1. clean Pd(111) surface after uptake of 1.3 O atoms/nm², 0.79 nm² surface cell: RPBE//r2SCAN+rVV10 (remark: its electronic state is in doubt; r2SCAN+rVV10 missed its lab check on level shifts; r2SCAN+rVV10's magnetism here may be an artefact) electron work function 5.18 eV, work function change relative to the unmodified surface 0.15 eV
2. an adlayer of cod on Al/Cu-terminated η2-CuAl(001) (axes b < c < a), 1.23 nm² cell, cod: 1,5-cyclooctadiene: rev-vdW-DF2 (remark: the surface itself rearranges) Φ(θ = 3.2 nm⁻²) 4.15 eV, layer-averaged Bader charge of the adsorbates at a surface density of 3.2 nm⁻² -1.00 e
3. Nb3Al (Pm-3n), free-standing 0.86 nm diameter [110] nanowire, 24 atoms/cell, cell formula Al6Nb18: PBEsol on rescaled r2SCAN geometries (remark: this method missed its lab check on elements' work functions) Φ 3.52 eV
4. acac overlayer on the (100) face of iridium, 1.86 nm² cell, acac: acetylacetonate: rev-vdW-DF2 Φ(θ = 0.5 nm⁻²) 5.33 eV, layer-averaged Bader charge of the adsorbates at a surface density of 0.5 nm⁻² -0.67 e, Φ(θ = 1.1 nm⁻²) 4.98 eV, layer-averaged Bader charge of the adsorbates at a surface density of 1.1 nm⁻² -0.70 e, Φ(θ = 1.6 nm⁻²) 4.69 eV, layer-averaged Bader charge of the adsorbates at a surface density of 1.6 nm⁻² -0.73 e
5. initially bare ZrN(100), after adsorbing 9.5 F per nm², 0.84 nm² cell: rev-vdW-DF2//r2SCAN+rVV10 (remark: a rebuilt layer, which a real surface needn't reach) electron work function 5.57 eV, work function change relative to the unmodified surface 2.85 eV
6. TaAs (I4_1md), free-standing 1.17 nm thick (001) film, asymmetric slab of 8 atomic layers, ordered F adlayer (8.4 atoms/nm²) on the Ta-terminated top surface: PBEsol on rescaled r2SCAN geometries (remark: this method missed its lab check on elements' work functions) average work function of the top and bottom surfaces 5.58 eV
7. adlayer of NiCp on Ni/Si-terminated NiSi(010) (axes b < a < c), surface cell area 1.73 nm²: rev-vdW-DF2 Φ(θ = 0.6 nm⁻²) 4.42 eV, layer-averaged Bader charge of the adsorbates at a surface density of 0.6 nm⁻² -0.80 e, Φ(θ = 1.2 nm⁻²) 4.07 eV, layer-averaged Bader charge of the adsorbates at a surface density of 1.2 nm⁻² -0.95 e, Φ(θ = 1.7 nm⁻²) 4.16 eV, layer-averaged Bader charge of the adsorbates at a surface density of 1.7 nm⁻² -0.49 e
8. Ti (P6_3/mmc), free-standing 1.16 nm thick (0001) film, number of atomic layers N = 5: DFT-r2SCAN (remark: this method missed its lab check on elements' work functions; magnetic here, unlike the bulk, perhaps spuriously) Φ 4.02 eV